Calculated properties

Task: estimate the r2SCAN ΔSCF on r2SCAN+rVV10 geometries result for a surface Sn atom (bonded to 5 O, and to O of the adsorbate; 2.0 Å below the adsorbate-free surface's top heavy atom) beside the adsorbed product of the step OH* + MeSO3H → O3SMe* + H2O on hydroxylated rutile-phase SnO$_{2}$(110) with 4.7 on-top OH and 4.7 bridging OH per square nanometre (surface coverage 0.78 nm⁻²) (remark: its lab check passed, but had no case like this; its calibration, in a metal, may not carry over; the product may have lower forms).
Answer: binding energy E$_{b}$ of the tin 3d5/2 level with respect to the vacuum level of the surface without adsorbates (calibrated to one measured line) 492.46 eV

Task: estimate the PBEsol ΔSCF on r2SCAN+rVV10 geometries result for a Sn atom (bonded to 4 N, and to O of the surface) of intact adsorbed Sn(NMe2)4 on hydroxylated monoclinic HfO2(-111), with 2.3 terminal OH and 2.3 bridging OH per nm² (coverage 0.76 per nm²) (remark: its lab check passed, but had no case like this; its calibration, in a metal, may not carry over; at best metastable, as a reacted form is lower).
Answer: binding energy E$_{b}$ of the tin 3d5/2 level with respect to the vacuum level of the surface without adsorbates (calibrated to one measured line) 491.00 eV